First-principles data

the rhombohedral C4Mo3Ti (01-18) surface in R3m was studied in r²SCAN, where its surface energy γ equals 3.07 J/m2.
the hexagonal OsRe3YZr (11-23) surface in P-6m2 was studied in r²SCAN, where its surface energy γ equals 2.73 J/m2.
The (001) surface of Sr2TaO4 in I4/mmm was studied in r²SCAN, where its surface energy γ equals 0.36 J/m2.
Within r2SCAN+rVV10, the monoclinic Mg30SiTe32 (100) surface in Cm (remark: may be polar) is found to have a surface energy γ of 0.49 J/m2.
the tetragonal AlCuMgS4Zn (110) surface in I-4 was studied in r²SCAN, where its surface energy γ equals 0.64 J/m2.
the triclinic Gd16O37Si8 (100) surface in P1 was studied in r²SCAN, where its surface energy γ equals 0.92 J/m2.
Within r2SCAN+U+rVV10, the monoclinic CsMoO7Re (021) surface in Cc (remark: perhaps lowered by a distortion) is found to have a surface energy γ of 0.52 J/m2.
Within r²SCAN, the monoclinic Hf2OZr (110) surface in Cc is found to have a surface energy γ of 2.09 J/m2.